First-principles data

C on O's site next to Sc on Hf's site in monoclinic HfO2 (P21/c) (charge +1, spin 1, on the O site with 3 Hf at a mean 2.08 Å, about C1 symmetry, nucleus: Hf with 6 O at 2.04 to 2.27 Å and 1 C at 2.46 Å, 2.46 Å from the atom with the most spin) was studied in PBEsol on HSE06 geometries (remark: the ground state is unsure; the isotropic part lacks core polarization), where its isotropic ¹⁷⁷Hf hyperfine coupling a equals 49.4 MHz and its axial ¹⁷⁷Hf hyperfine coupling b (A∥ = a + 2b) equals 4.71 MHz.